Simulation summary

Calculations on Sr₂CaF₆ (Immm, #71) with HSE yield a computed minimum direct band gap of 9.23 eV. Calculations on a (1 0 0)-oriented surface of K₃SbS₄ (I4̄3m, #217) with r²SCAN yield a specific surface energy of 0.3 J m-2. Calculations on Sr2AuSb (Fm-3m) with r²SCAN yield a lowest E_f (antisite pair) of 1.44 eV. With r²SCAN, we obtain for MnRh₄ (I4/m, #87) a density of 11.29 g/cm^3, an energy relative to competing phases of 13 meV atom⁻¹, an atomization energy per atom of 5.17 eV atom⁻¹ and a density of states at the Fermi level of 1.15 per eV per atom. With r²SCAN, we obtain for a (2 2 1)-oriented surface of VZn₂Al (P4/mmm, #123) a specific surface energy of 1.7 J m-2. Calculations on HfW₂O₈ (C2/c, #15) with G0W0@r2SCAN yield a computed Eg,dir − Eg (G0W0, no excitonic effects) of 0.02 eV. With G0W0@r2SCAN, we obtain for TlHfF₅ (P2₁/c, #14) a computed Eg,dir − Eg (G0W0, no excitonic effects) of 0.08 eV. Calculations on V5CAs3 (P63/mcm) with r²SCAN yield a computed energy band gap of 0.0 eV. Calculations on Y₅Te₄Se (I4/m, #87) with r2SCAN+rVV10 yield a formation energy of -1.6 eV atom⁻¹. With a search for surface states (r2SCAN), we obtain for LN-type ZnTiO₃ (remark: a learned potential puts a cut that couldn't be used 0.18 J/m² lower) a computed intrusion of empty surface bands into the bulk gap of 0.14 eV, a computed intrusion of filled surface bands into the bulk gap of 0.37 eV and a computed part of the energy gap Eg taken up by surface states of 0.51 eV. With r²SCAN, we obtain for a (101̄1)-oriented surface of AlB2-type HfB₂ a r²SCAN ΔE_ads(H) of -1.00 eV. With r²SCAN, we obtain for the (011) surface of ScTi2N2 (Immm) a specific surface energy of 2.3 J m-2. Calculations on GdMgIn (P6̄2m, #189) with r²SCAN yield a density of 6.32 g/cm^3, an energy relative to competing phases of -55 meV atom⁻¹, an atomization energy per atom of 3.20 eV atom⁻¹ and a density of states at the Fermi level of 0.15 per eV per atom. With r²SCAN, we obtain for Ti₆GaSi (P6̄m2, #187) a bulk modulus of 133 GPa. Calculations on a (0 0 1)-oriented surface of Ruddlesden–Popper Ba₃Zr₂O₇ with r2SCAN+rVV10 yield an E_vac − E_VBM of 4.1 eV. With r²SCAN, we obtain for Y2Zr2N3 (R-3m) a surface energy weighted by Wulff facet area fractions of 1.22 J m-2, a largest {hkl} Wulff area fraction of 97 %, a flatness of the Wulff construction of 1, an elongation of the equilibrium morphology of 1.12, a sphericity of the equilibrium crystal shape of 0.81 and an E_form (5 nm NP) of -1.490 eV atom⁻¹.